DFT results

| crystal | space group | system | method | remark | VBM depth below vacuum [eV] |
|---|---|---|---|---|---|
| Cu4GeS4 | P21/c | (010) surface | r²SCAN | - | 5.01 |
| natroxalate (Na2C2O4) | - | (11-1) surface | r²SCAN+rVV10 | - | 6.15 |
| Tl2(CN2)3 | R-3c | (01-12) surface | r²SCAN | - | 6.47 |
| VO[BO2F(OH)] | P212121 | (011) surface | r²SCAN+U+rVV10 | - | 8.42 |
| Ag8CdAl6TcF32 | P-1 | (221) surface | r²SCAN | - | 7.32 |
| ordered Sn0.75Ge0.25O2 | Cmmm | (100) surface | r²SCAN | - | 7.91 |
| LiAc2AgO4 | P4/mmm | (110) surface | r²SCAN | - | 4.86 |
| Ba5Ru2O9I2 | R-3m | (0001) surface | r²SCAN+rVV10 | - | 5.47 |
| NaBr | F-43m | (110) surface | r²SCAN+rVV10 | - | 6.90 |
| Ga2SeS | C2/c | (001) surface | r²SCAN | - | 5.61 |
| Ga2Te3 | C2221 | (310) surface | r²SCAN+rVV10 | - | 5.44 |
| NaNbS6 | Cc | (010) surface | r²SCAN+rVV10 | - | 5.12 |
| δ-Ga2O3 | - | (111) surface | r²SCAN | - | 7.18 |
| Sr2Ca3Si2N6 | C2/m | (11-1) surface | r²SCAN | - | 2.34 |
| Sb2SiO5 | Cmc21 | (100) surface | r²SCAN | - | 5.80 |
| Nd2CoO4 | I4/mmm | (103) surface | r²SCAN | 4f levels left out | 4.76 |
| Cu(HSO4)2 | P21/c | (011) surface | r²SCAN+U | - | 8.68 |
| CsGaF3 | Fm-3m | (111) surface | r²SCAN+rVV10 | - | 5.67 |
| SrLaN3 | Cmcm | (100) surface | r²SCAN | - | 2.34 |
| 2H-CuAlO2 | P63/mmc | (10-10) surface | r²SCAN+U | - | 5.34 |
| Ca3(AsO4)2 | C2/c | (20-1) surface | r²SCAN | - | 7.25 |
| Na2DyReO6 | P21/c | (001) surface | r²SCAN | 4f levels left out | 5.29 |
| GaCrO4 | Cmcm | (111) surface | r²SCAN | - | 6.46 |
| Na2AgAs | Cmcm | (100) surface | r²SCAN+rVV10 | - | 2.77 |